First-principles data

Bi2SnSe4 in R-3m, rhombohedral | r²SCAN | volume: 29 Å³/atom